Calculated properties

| Crystal | Space group | Functional | V/N [Å³/atom] |
|---|---|---|---|
| Y₄NiIr₂ | R3̄m, no. 166 | DFT-r2SCAN | 22 |
| Ba5Ag2AuO | Cmc21 | DFT-r2SCAN | 38 |